[r²SCAN] F segregant at the Σ3 (112)[1-10] STGB in bcc Mo, substituting for Mo 0.7 Å from the boundary plane, one solute atom per 0.73 nm² (remark: this method missed its lab check): energy change on moving the solute from a substitutional site in bulk Mo to the segregation site = -0.76 eV